Simulation summary

| Compound | Space group | Case | Method | Remark | Result |
|---|---|---|---|---|---|
| (100) cesium tetrabromogallate surface | Pnma, No. 62 | 12.2 Å film | DFT (r2SCAN) | - | calculated direct gap Eg,dir 4.039 eV |
| InSiTe3 | P-31m | W substituting for Te, 1 in 18 | hybrid DFT (HSE06) | doubtful: the moment doesn't fit the electron count, so bands are partly filled on this k-mesh | calculated gap between the highest occupied and lowest unoccupied levels 0.000 eV; net spin magnetic moment per cell 1 μ_B; maximum spin magnetic moment on a single atom 0.931 μ_B |
| (100) In2 Mn1 O8 Te1 surface | Cmmm, No. 65 | 9.9 Å film | GAM | - | maximum spin magnetic moment on a single atom 3.104 μ_B |
| (100) Ge1 Ir1 La1 N1 surface | P4/nmm, No. 129 | 6.0 Å film | DFT (r2SCAN) | - | average nearest-neighbor distance 2.122 Å; extent of the slab's atomic coordinates along the surface normal 4.569 Å; minimum distance between any two atoms 1.907 Å |
| MgCo₂B₂ (magnesium cobalt boride) | I4/mmm, No. 139 | indium atom occupying a magnesium lattice site (In_Mg), 1 in 5 | hybrid DFT (HSE06) | - | DOS near EF (about ±0.4 eV) 0.128 states/eV per atom |
| Au₃Ag intermetallic | Pmm2, No. 25 | neutral silver vacancy (V_Ag), 32-atom cell | DFT-PBEsol | - | power reflection coefficient at 589 nm 66.53 %; n at 589 nm 1.237; k at 589 nm 3.127; n at 193 nm 1.427; k at 193 nm 1.367 |
| MgLaAgIn | F-43m | Pb substituting for In, 1 in 8 | r²SCAN+SOC | - | DOS near EF (about ±0.4 eV) 0.391 states/eV per atom |
| (110) ordered RuGe₀.₂Si₀.₈ surface | P4/mmm, No. 123 | 4.1 Å film | N12 | doubtful: it includes the strain energy of another functional's geometry | surface formation energy 2.05 J m⁻² |
| 4H-elemental silver | - | substitutional lithium dopant (Li_Ag) (site 2 of 2), 1 in 36 | r²SCAN+SOC | - | DOS near EF (about ±0.4 eV) 0.265 states/eV per atom |
| SrCuBiSe₃ (strontium copper bismuth selenide) | P2₁/m, No. 11 | - | DFT-PBEsol | - | electron effective mass m* 0.25 m_0 |
| TaNb6C3N4 | Cm | Cl substituting for N (site 4 of 4), 1 in 12 | DFT-PBEsol | - | substitution energy 2.12 eV |
| N2 O6 Sb1 Sr4 Ta1 | Amm2, No. 38 | - | DFT (r2SCAN) | - | calculated bandgap 3.20 eV |
| In2 S2 Se2 Zn1 | Cmm2, No. 35 | - | BLYP | doubtful: it includes the strain energy of another functional's geometry | formation enthalpy -0.60 eV/atom |
| NbPd₂ intermetallic | Fmmm, No. 69 | - | HISS | - | DOS near EF (about ±0.4 eV) 0.362 states/eV per atom |
| Ge1 Si11 | R3, No. 146 | tin atom occupying a germanium lattice site (Sn_Ge), 1 in 4 | DFT (r2SCAN) | - | lattice constant a 6.679 Å; unit cell dimension c 19.14 Å; mean dopant–neighbour distance over the 4 closest atoms 2.541 Å; change in average atomic volume 0.998 % |
| ordered Cd₀.₈Zn₀.₂S | I4̄, No. 82 | nitrogen atom occupying a sulfur lattice site (N_S) (next to 4 Cd), 6.67% N | DFT (r2SCAN) | - | lattice constant a 9.046 Å; unit cell dimension c 5.738 Å; mean dopant–neighbour distance over the 4 closest atoms 2.185 Å; change in average atomic volume -2.900 % |
| SnZrNb₂S₈ (tin zirconium niobium sulfide) | P2/m, No. 10 | - | r²SCAN+D3(BJ) | - | DOS near EF (about ±0.4 eV) 0.424 states/eV per atom |
| YCu4Zn2 | I4/mmm | (100) surface, 9.5 Å film | hybrid DFT (HSE06) | doubtful: it includes the strain energy of another functional's geometry | surface formation energy 1.37 J m⁻² |
| Nb₂Fe₃Co intermetallic | R3̄m, No. 166 | platinum atom occupying a cobalt lattice site (Pt_Co), 1 in 4 | DFT-PBEsol | - | DOS near EF (about ±0.4 eV) 1.273 states/eV per atom; spin polarization P close to the Fermi level 1.62 %; net spin magnetic moment per cell 11.62 μ_B; maximum spin magnetic moment on a single atom 1.167 μ_B |
| Sc₃IrO (scandium iridium oxide) | Cmcm, No. 63 | neutral oxygen vacancy (V_O), 30-atom cell, from the pure elements | hybrid DFT (HSE06) | doubtful: it includes the strain energy of another functional's geometry | defect formation enthalpy ΔHf 6.20 eV |
| Sr5Nb4O15 | P-3m1 | - | N12 | doubtful: it includes the strain energy of another functional's geometry | formation enthalpy -2.89 eV/atom |
| NaBaIrH6 | F-43m | Ni substituting for Ir, 1 in 4 | DFT (r2SCAN) | - | lattice constant a 7.736 Å; mean dopant–neighbour distance over the 6 closest atoms 1.562 Å; change in average atomic volume -1.844 % |
| Co7 Ge3 Si1 | P3m1, No. 156 | copper atom occupying a cobalt lattice site (Cu_Co) (next to 6 Co, 2 Ge and 3 Si), 1 in 21 | DFT (r2SCAN) | doubtful | net spin magnetic moment per cell 17.86 μ_B |
| Zr₂Pd₃NiAl₂ intermetallic | P3m1, No. 156 | (112̄0) face, 6.3 Å film | hybrid DFT (HSE06) | doubtful: it includes the strain energy of another functional's geometry | surface formation energy 1.92 J m⁻² |